DFT results

hybrid DFT (HSE06) run on CdErCsTe3 (space group Cmcm) (remark: 4f levels left out) finished: computed E_g (direct) = 2.30 eV
DFT (r2SCAN) run on LiGaSe2 (space group Pna21) finished: theoretical density = 4.16 g cm⁻³, energy relative to the most stable decomposition products = -81 meV atom⁻¹, E_coh = 3.42 eV/atom; vs measured: density 4.24 g/cm³ (single crystal, calculated from X-ray cell)
DFT (PBEsol) run on Y2SbTe5 (space group Amm2) finished: ΔH_f = -0.91 eV/atom
r2SCAN+rVV10 run on LiMnAs (space group P4/nmm) finished: theoretical density = 4.23 g cm⁻³, E_coh = 3.41 eV/atom; vs measured: density 4.02 g/cm³ (LiMnP type, measured density)